crystal	space group	case	functional	remark	result	observed
CrTe2	Pnnm	-	OFR2	not the ground state	electronic DOS in a window of about ±0.2 eV centered on the Fermi energy 0.495 states/eV per atom; maximum site-projected spin moment 2.557 μ_B	-
inverse Heusler CoFe2Si	F-43m	ε_biax = +3% in the (001) plane	vdW-DF2	-	electronic DOS in a window of about ±0.2 eV centered on the Fermi energy 0.360 states/eV per atom; average band velocity magnitude at E_F 4.365 10⁵ m/s; spin polarization P close to the Fermi level 35.17 %; maximum site-projected spin moment 2.583 μ_B	-
L12 Fe3Pt	Pm-3m	+4.5% uniaxial strain along [110], other dimensions held	v2-sregTM	doubtful: the cells may differ in a second way, such as a distortion that only some of them made, so their differences needn't come from the stated change	electronic DOS in a window of about ±0.2 eV centered on the Fermi energy 0.953 states/eV per atom	-
Al3Co2Ta	P4/mmm	-	r2SCAN	-	electronic DOS in a window of about ±0.2 eV centered on the Fermi energy 0.453 states/eV per atom; G_Hill 117.2 GPa; VRH-averaged elastic modulus E 290.2 GPa; C11 343.4 GPa; C12 101.0 GPa; C13 126.3 GPa	-
TaW2S4Se2	P3m1	+0.75% biaxial strain in the (0001) plane	rev-vdW-DF2	-	electronic DOS in a window of about ±0.2 eV centered on the Fermi energy 0.306 states/eV per atom; energy relative to the unstrained structure 1.486 meV per atom; direction-averaged in-plane stress σ_ip (positive for tension) 1.796 GPa	-
AuMgZr	P-62m	at the lattice parameters of MgZrPd	LDA	-	electronic DOS in a window of about ±0.2 eV centered on the Fermi energy 0.759 states/eV per atom	-
orthorhombic perovskite MoO3Sr	Imma	under +6.75% shear between [100] and [001]	AM05+U	-	electronic DOS in a window of about ±0.2 eV centered on the Fermi energy 0.399 states/eV per atom	-
Fe2PbSi	P4/mmm	-	PBEsol+SOC	-	electronic DOS in a window of about ±0.2 eV centered on the Fermi energy 0.789 states/eV per atom; maximum site-projected spin moment 1.743 μ_B; max. abs. orbital moment on a single atom 0.070 μ_B	-
CoB	P-6m2	-	WC	-	electronic DOS in a window of about ±0.2 eV centered on the Fermi energy 0.427 states/eV per atom; average band velocity magnitude at E_F 2.217 10⁵ m/s	-
γ-MnS	P63mc	-	PBEsol	not the ground state	electronic DOS in a window of about ±0.2 eV centered on the Fermi energy 0.473 states/eV per atom; average band velocity magnitude at E_F 1.806 10⁵ m/s; spin polarization P close to the Fermi level -48.98 %; maximum site-projected spin moment 4.283 μ_B; E_MCA (positive: easy axis, negative: easy plane) -0.009 meV per atom; uniaxial magnetocrystalline anisotropy constant K_u (positive for easy axis) -0.064 MJ/m³	ordered moment = 5 μB (wurtzite, for Mn)
antiperovskite Sc3InN	Pm-3m	+1.5% uniaxial strain along [001], other dimensions held	AM05	-	electronic DOS in a window of about ±0.2 eV centered on the Fermi energy 0.498 states/eV per atom	-
NiRu5W2	Amm2	ε_biax = -1% in the (001) plane	PBEsol	-	electronic DOS in a window of about ±0.2 eV centered on the Fermi energy 0.656 states/eV per atom; energy relative to the unstrained structure 5.382 meV per atom; direction-averaged in-plane stress σ_ip (positive for tension) -6.509 GPa	-
CaEuFe4Si4	Cmmm	ε_biax = -1% in the (010) plane	SCAN+rVV10	doubtful: the average over energy may be far from the value at the Fermi level itself, and can even change the other way	electronic DOS in a window of about ±0.2 eV centered on the Fermi energy 0.942 states/eV per atom	-
AsBa2N4V	P4mm	at the lattice parameters of Ba2PVN4	r2SCAN	-	electronic DOS in a window of about ±0.2 eV centered on the Fermi energy 0.188 states/eV per atom	-
As2Ga2InN	Imm2	-	PBEsol+D3(BJ)	-	electronic DOS in a window of about ±0.2 eV centered on the Fermi energy 0.079 states/eV per atom	-
Al2Ir3Mn	P4/mmm	-	PBEsol	not the ground state	electronic DOS in a window of about ±0.2 eV centered on the Fermi energy 0.401 states/eV per atom; spin polarization P close to the Fermi level 81.62 %; maximum site-projected spin moment 3.551 μ_B; E_MCA (positive: easy axis, negative: easy plane) -0.574 meV per atom; uniaxial magnetocrystalline anisotropy constant K_u (positive for easy axis) -6.821 MJ/m³	-
AgNbRu2	P4/mmm	-	LAK	-	electronic DOS in a window of about ±0.2 eV centered on the Fermi energy 0.828 states/eV per atom; average band velocity magnitude at E_F 3.838 10⁵ m/s	-
2H-VTe2	P63/mmc	-	rVV10	-	electronic DOS in a window of about ±0.2 eV centered on the Fermi energy 0.339 states/eV per atom; spin polarization P close to the Fermi level -41.23 %; maximum site-projected spin moment 0.978 μ_B	-
AlCu3	P63/mmc	-	MS-PBEl	-	electronic DOS in a window of about ±0.2 eV centered on the Fermi energy 0.312 states/eV per atom	-
Ba2HfNbO6	Fm-3m	+3% biaxial strain in the (111) plane, other dimensions held	r2SCAN	-	electronic DOS in a window of about ±0.2 eV centered on the Fermi energy 0.269 states/eV per atom; direction-averaged in-plane stress σ_ip (positive for tension) 10.90 GPa	-
F6NiRu	P312	-1% [1-100] uniaxial strain	r2SCAN	-	electronic DOS in a window of about ±0.2 eV centered on the Fermi energy 0.621 states/eV per atom; spin polarization P close to the Fermi level -100 %; maximum site-projected spin moment 1.771 μ_B; energy relative to the unstrained structure 2.821 meV per atom; uniaxial stress (tension positive) -1.378 GPa	-
Ir3Pt3W2	P-6m2	-	r2SCAN	-	electronic DOS in a window of about ±0.2 eV centered on the Fermi energy 0.864 states/eV per atom	-
Sc4Sn3Ge	Pmm2	-3% uniaxial strain along [001], other dimensions held	r2SCAN	-	electronic DOS in a window of about ±0.2 eV centered on the Fermi energy 0.543 states/eV per atom; energy relative to the unstrained structure 12.51 meV per atom; uniaxial stress (tension positive) -5.917 GPa	-
Au2Ni	C2/m	-	PBEsol	-	electronic DOS in a window of about ±0.2 eV centered on the Fermi energy 0.828 states/eV per atom; spin polarization P close to the Fermi level -39.27 %; G_Hill 40.69 GPa; VRH-averaged elastic modulus E 113.7 GPa; maximum site-projected spin moment 0.298 μ_B; ν_VRH 0.398	-
AuNi2Zn	P4/mmm	-	PBEsol	-	electronic DOS in a window of about ±0.2 eV centered on the Fermi energy 0.964 states/eV per atom; average band velocity magnitude at E_F 2.687 10⁵ m/s; spin polarization P close to the Fermi level -41.29 %; maximum site-projected spin moment 0.240 μ_B	-
Co2Pd2Fe3	I4mm	-	r2SCAN	-	electronic DOS in a window of about ±0.2 eV centered on the Fermi energy 0.499 states/eV per atom; spin polarization P close to the Fermi level -54.60 %; maximum site-projected spin moment 3.106 μ_B	-
Zr2AuGa3	R-3m	-	WC	-	electronic DOS in a window of about ±0.2 eV centered on the Fermi energy 0.525 states/eV per atom	-
MgPd3	I4/mmm	-	LDA	doubtful: the average over energy may be far from the value at the Fermi level itself, and can even change the other way	electronic DOS in a window of about ±0.2 eV centered on the Fermi energy 0.722 states/eV per atom	-
Ga5Hf3	Pmmm	-	WC	-	electronic DOS in a window of about ±0.2 eV centered on the Fermi energy 0.478 states/eV per atom	-
Mn2Al2Si	P-3m1	-	LDA	-	electronic DOS in a window of about ±0.2 eV centered on the Fermi energy 0.729 states/eV per atom; spin polarization P close to the Fermi level -0.87 %; maximum site-projected spin moment 1.615 μ_B	-
V2AlO6	C2/m	on the lattice of V2InO6	PBEsol	-	electronic DOS in a window of about ±0.2 eV centered on the Fermi energy 0.365 states/eV per atom; spin polarization P close to the Fermi level 96.59 %; maximum site-projected spin moment 0.509 μ_B	-
NbPd7	Fm-3m	P = 3 GPa	optPBE-vdW	-	electronic DOS in a window of about ±0.2 eV centered on the Fermi energy 0.822 states/eV per atom; G_Hill 73.25 GPa; VRH-averaged elastic modulus E 195.2 GPa; C11 253.6 GPa; C12 163.9 GPa; C44 101.8 GPa	-